Calculated properties

crystal; space group; functional; result
K2ThI6; P-31m; r2SCAN+rVV10; "electron density-of-states effective mass 19 m_0; N_C (300 K) 2.1e+21 per cm³; energy of the next conduction band above the lowest one 0.03 eV; effective mass of holes 1.9 m_0; valence-band density-of-states effective mass 2.9 m_0; effective density of states at the valence band edge at 300 K 1.2e+20 per cm³"
MnSc2PuO8; Cmmm; r²SCAN; "manganese site moment 2.48 Bohr magnetons; plutonium site moment 2.15 Bohr magnetons"
B2P2N2Br4Cl6; Cmce; r2SCAN+rVV10; "Br 4p electron count per atom (filled states) 5.3; bromine 4p band centre (filled states only, valence band top at zero) -1.09 eV; Cl 3p electron count per atom (filled states) 5.1; chlorine 3p band centre (filled states only, valence band top at zero) -3.70 eV"
Sr3Cu4Al2; C2/m; r²SCAN; bulk modulus B_0 43 GPa
Ca3Zn2In; Cmmm; r²SCAN; formation enthalpy -0.3 eV atom⁻¹
CsPb3Br7; C2/m; r2SCAN+rVV10; "average partial charge on cesium by Bader partitioning 0.85 e; average partial charge on lead by Bader partitioning 1.21 e; average partial charge on bromine by Bader partitioning -0.64 e"
Li7PaSe6; R3; r2SCAN shifted to the HSE06 gap; "direct-transition absorption onset at α = 1 × 10⁴ cm⁻¹ 3.00 eV; calculated offset of the absorption onset above the band gap 0.08 eV; direct-transition absorption onset at α = 10 × 10⁴ cm⁻¹ 3.25 eV; direct absorption coefficient at 589 nm 0.00 per μm; ideal solar cell efficiency η (thickness L = 0.5 μm, direct absorption) 4.2 %"
Ba2AcPaAs4; P2/m; HSE; calculated band gap 0.5 eV
Ta4NiIr; I422; r²SCAN; bulk modulus B_0 245 GPa
L21 HoCu2In; -; r²SCAN; "unscreened Drude ħω_p 5.09 eV; lowest plasmon energy 13.49 eV; fraction of incident sunlight absorbed by an opaque specimen 44 %; visible light transmittance of a 10 nm film 26 %; mean imaginary part of the interband dielectric function from 800 to 2500 nm 21"
Ba5Zn2(BO3)4F2; C2/c; r²SCAN; "effective electron mass in the b direction 0.46 m_0; effective mass m_n* for electrons 2° away from the c axis 0.62 m_0; electron eff. mass (2° off the (100) normal) 0.86 m_0"
Ca2PdZn; P4/mmm; r²SCAN; "mean Bader basin volume V_Bader of Ca 14.4 Å3; mean Bader basin volume V_Bader of Pd 33.0 Å3; mean Bader basin volume V_Bader of Zn 29.3 Å3"
Ba4PSe2Br; P2/m; r2SCAN+rVV10; "Ba 5p electron count per atom (filled states) 6.0; barium 5p band centre (filled states only, valence band top at zero) -13.28 eV; P 3p electron count per atom (filled states) 5.0; phosphorus 3p band centre (filled states only, valence band top at zero) -0.53 eV; Se 4p electron count per atom (filled states) 5.5; selenium 4p band centre (filled states only, valence band top at zero) -2.31 eV"
CsLiHfSe3; Cmcm; r2SCAN+rVV10 shifted to the HSE06 gap; "calculated offset of the absorption onset above the band gap 0.06 eV; direct-transition absorption onset at α = 10 × 10⁴ cm⁻¹ 2.69 eV; direct absorption coefficient at 589 nm 4.4 per μm; ideal solar cell efficiency η (thickness L = 0.5 μm, direct absorption) 22.8 %"
CuMg31O32; Pm-3m; r²SCAN; net spin moment 0.0 μB per atom
Bi4V2O11; Cm; r²SCAN; "electron density-of-states effective mass 3.3 m_0; N_C (300 K) 1.5e+20 per cm³; energy of the next conduction band above the lowest one 0.02 eV; effective mass of holes 2.8 m_0; valence-band density-of-states effective mass 3.6 m_0; effective density of states at the valence band edge at 300 K 1.7e+20 per cm³"